First-principles data

We ran r2SCAN meta-GGA on a cubic ScIr2Al(100) slab (space group Fm-3m) and found that its electron work function is 3.96 eV.
When a tetragonal YTiGe(001) slab (space group P4/nmm) is calculated with r2SCAN meta-GGA, the electron work function is 2.78 eV.
When a cubic Fe3Ge(221) slab (space group Pm-3m) is calculated with r2SCAN meta-GGA, the electron work function is 4.30 eV.
We ran r2SCAN meta-GGA on a rhombohedral NiB4(10-17) slab (space group R-3m) (spin polarization neglected) and found that its electron work function is 5.46 eV.
We ran r2SCAN meta-GGA on an orthorhombic TiPt2Cd(010) slab (space group Pmmn) and found that its electron work function is 4.42 eV.
When a tetragonal PdSn2(203) slab (space group P4/mbm) is calculated with r2SCAN meta-GGA, the electron work function is 4.39 eV.
When a (101)-oriented surface of orthorhombic divanadium phosphide (V2P) (space group Pnma) is calculated with r2SCAN meta-GGA, the electron work function is 4.25 eV.
We ran r2SCAN meta-GGA on a hexagonal LaNi2Ir3(0001) slab (space group P6/mmm) (spin polarization neglected) and found that its electron work function is 3.13 eV.
We ran r2SCAN meta-GGA on a triclinic Ti4N5(110) slab (space group P-1) and found that its electron work function is 3.75 eV.
We ran r2SCAN meta-GGA on a Heusler Pd2MnIn(110) slab and found that its electron work function is 4.43 eV.
When the (101) surface of delta′-Ti2N (space group I41/amd) is calculated with r2SCAN meta-GGA, the electron work function is 2.84 eV.
We ran r²SCAN+D4 on a rhombohedral Sb4Te(0001) slab (space group R-3m) and found that its electron work function is 4.14 eV.